First-principles data

Formula & Space group & Theory & Remark & Result \\
\hline
Te$_{2}$AsPS & C2/m, No. 12 & HSE06+D3(BJ) & doubtful & direction-averaged hole mass m$_{h}$ (harmonic mean) 0.360 m₀ \\
ZnAlGaSe$_{4}$ & Imma, No. 74 & vdW-DF & doubtful: the gap is so narrow that the bands may be inverted & direction-averaged hole mass m$_{h}$ (harmonic mean) 0.686 m₀ \\
Al$_{3}$Ga$_{5}$As$_{7}$Sb & Pm, No. 6 & DFT-r2SCAN & - & direction-averaged hole mass m$_{h}$ (harmonic mean) 0.200 m₀ \\
Na3H2I & Immm & DFT-PBEsol & - & direction-averaged hole mass m$_{h}$ (harmonic mean) 1.259 m₀; G$_{H}$ 10.87 GPa; Hill-averaged Young's modulus 27.53 GPa; polycrystalline Poisson's ratio ν (Hill average) 0.266; aggregate compressional wave velocity V$_{P}$ 3.526 km/s \\
AcBr$_{2}$I & Cmcm, No. 63 & DFT-r2SCAN & - & direction-averaged hole mass m$_{h}$ (harmonic mean) 0.866 m₀ \\
Bi$_{4}$TeSe$_{3}$S$_{2}$ & Cm, No. 8 & r2SCAN+D3(BJ) & - & direction-averaged hole mass m$_{h}$ (harmonic mean) 0.256 m₀; energy relative to the composition-weighted average of Bi$_{2}$Te$_{2}$S and Bi$_{2}$Se$_{2}$S in their C2/m forms 3.034 meV atom⁻¹ \\
Cd$_{8}$Zn$_{2}$SeS$_{7}$Te$_{2}$ & C2, No. 5 & DFT-PBEsol & - & direction-averaged hole mass m$_{h}$ (harmonic mean) 0.561 m₀; energy relative to the composition-weighted average of Cd$_{4}$ZnS$_{4}$Te and Cd$_{4}$ZnSe$_{4}$Te in their Imm2 forms 1.060 meV atom⁻¹ \\
Ba$_{2}$SrB$_{2}$O$_{6}$ & C2/m, No. 12 & N12 & doubtful & direction-averaged hole mass m$_{h}$ (harmonic mean) 2.000 m₀ \\
NaPbIrH$_{6}$ & F-43m, No. 216 & HISS & doubtful & direction-averaged hole mass m$_{h}$ (harmonic mean) 1.021 m₀ \\
InSiTe$_{3}$ & P-31m, No. 162 & GAM & - & direction-averaged hole mass m$_{h}$ (harmonic mean) 0.423 m₀ \\
MgCd$_{3}$STe$_{3}$ & R3m, No. 160 & DFT-PBEsol & - & direction-averaged hole mass m$_{h}$ (harmonic mean) 0.190 m₀; G$_{H}$ 13.58 GPa; Hill-averaged Young's modulus 36.85 GPa; c$_{11}$ 64.68 GPa; c$_{12}$ 32.68 GPa \\
SnGe$_{2}$Te$_{3}$ & P3m1, No. 156 & rVV10 & - & direction-averaged hole mass m$_{h}$ (harmonic mean) 0.229 m₀ \\